DFT results

## CaB₂ZrO₆ (R3̄c, no. 167)
HSE06 results
V/N: 11.5 Å³/atom

## Sn₂CaTe₃ (P3̄m1, no. 164)
DSH results
calculated minimum vertical band gap: 0.867 eV

## PdV (Pmma, no. 51), -0.75% uniaxial deformation along [100]
AM05 results
near-Fermi-level density of states (DOS, window half-width ≈ 0.2 eV): 1.210 states/eV per atom
average Fermi velocity: 2.735 10⁵ m/s
strain energy: 0.722 meV atom⁻¹
σ_uniaxial (tensile > 0): -2.270 GPa

## Sr2RhAl (R3m)
PET-OMat-S (machine-learned potential) results
bulk elastic modulus: 30 GPa

## Al₃GaP₂As₂ (Amm2, no. 38), under 4 GPa
PBEsol results
lowest optical-branch frequency at the BZ center (negative for an imaginary mode): 65.94 cm⁻¹
average lattice thermal conductivity at room temperature: 34.17 W/(m K)
mean κ_lat of the monoisotopic crystal at room temperature: 34.68 W/(m K)

## Pb₂Ba₂SbSe₂Br (I4/mmm, no. 139)
optB88-vdW results
Γ-point frequency of the computational cell's topmost phonon branch: 143.1 cm⁻¹

## Ca6Pb2NF (Fm-3m)
B3PW91 results
V/N: 24.1 Å³/atom

## InWTi₂ (P4/mmm, no. 123)
WC results
near-Fermi-level density of states (DOS, window half-width ≈ 0.2 eV): 0.668 states/eV per atom
average Fermi velocity: 3.328 10⁵ m/s

## HgMgSi₂Sb₄ (I4̄, no. 82)
PET-OMAD-S (machine-learned potential) results
bulk elastic modulus: 47 GPa

## GaZnHfMg (Pmmm, no. 47), +1.5% (010) biaxial strain
mBEEF results
near-Fermi-level density of states (DOS, window half-width ≈ 0.2 eV): 0.337 states/eV per atom
average Fermi velocity: 6.394 10⁵ m/s
strain energy: 4.332 meV atom⁻¹
mean in-plane stress σ_∥ (positive = tensile): 2.344 GPa

## In₄NPAs₂ (R3m, no. 160), -1% uniaxial deformation along [11̄00]
r2SCAN results
cell length a: 4.064 Å
unit-cell edge length c: 40.45 Å
mass per unit volume: 5.592 g/cm^3
average nearest-neighbor distance: 2.434 Å
minimum distance from P to its nearest neighbors: 2.517 Å
largest P–ligand distance in the first coordination shell: 2.562 Å

## InLi₂O₂F (P3̄m1, no. 164)
DSH results
calculated band gap: 6.22 eV